{"formula": "slab model of the orthorhombic Pca21 HfO2 (001) surface (free-standing, 3 cation layers)", "case": "polar axis c, with 1 × (OH⁻ added on the positive face and H⁺ added on the negative face) per 26 Å² cell", "xc": "r²SCAN+rVV10", "remark": "not checked against measurements", "mean cation–O bond length for 2-coordinate O on the positively polarized surface [Å]": 2.00, "mean net Bader charge of O coordinated to 2 metal atoms at the positive polar face [e]": -1.29, "mean cation–O bond length for 4-coordinate O on the positively polarized surface [Å]": 2.22, "mean net Bader charge of O coordinated to 4 metal atoms at the positive polar face [e]": -1.35, "mean bond distance to the cations for 2-coordinate OH on the positively polarised face [Å]": 2.22, "mean net charge from Bader analysis of OH with 2 cation neighbours on the polarisation's positive face [e]": -0.70}
{"formula": "slab model of the orthorhombic Pca21 ZrO2 (101) surface (free-standing, 8 cation layers)", "case": "polar axis c, with 1 × (NH2⁻ added on the positive face and H⁺ added on the negative face) per 37 Å² cell", "xc": "r²SCAN+rVV10", "remark": "not checked against measurements", "mean bond distance from O to its 2 nearest-neighbor cations at the surface the polarization points away from [Å]": 1.98, "mean Bader charge on O atoms coordinated to 2 cations on the negatively poled surface [e]": -1.25, "mean bond distance from O to its 3 nearest-neighbor cations at the surface the polarization points away from [Å]": 2.15, "mean Bader charge on O atoms coordinated to 3 cations on the negatively poled surface [e]": -1.32, "average bond length of OH coordinated to 2 cations on the negatively polarized surface [Å]": 2.25, "Bader charge averaged over OH species bonded to 2 cations at the surface with negative bound charge [e]": -0.72}
{"formula": "a free-standing (111) film of 5 cation layers cut from monoclinic (P21/c) Hf0.5Zr0.5O2", "case": "Hf and Zr in alternate planes, at +3% biaxial strain, bare", "xc": "r²SCAN+rVV10", "remark": "not checked against measurements", "avg. bond length of surface O (CN = 2) [Å]": 2.04, "average net atomic charge (Bader) of surface oxygen with 2 cation neighbors [e]": -1.29, "avg. bond length of surface O (CN = 3) [Å]": 2.14, "average net atomic charge (Bader) of surface oxygen with 3 cation neighbors [e]": -1.32, "avg. bond length of surface O (CN = 4) [Å]": 2.24, "average net atomic charge (Bader) of surface oxygen with 4 cation neighbors [e]": -1.35}